{"compound": "ScNbC2", "space_group": "P63/mmc", "method": "DFT (PBEsol)", "remark": "without LO-TO splitting", "ω_max(Γ) [cm-1]": 625}
{"compound": "Fe2Pd3Au intermetallic", "space_group": "P4/mmm, tetragonal", "method": "EAM (force field)", "remark": "without LO-TO splitting", "ω_max(Γ) [cm-1]": 237}
{"compound": "ZrTi3Nb3 intermetallic", "space_group": "P2_1/m, monoclinic", "method": "MACE-MPA-0 (machine-learned potential)", "remark": "without LO-TO splitting", "ω_max(Γ) [cm-1]": 194}
{"compound": "MoTi3C3N", "space_group": "R3m, rhombohedral", "method": "PET-OMat-S (machine-learned potential)", "remark": "without LO-TO splitting", "ω_max(Γ) [cm-1]": 686}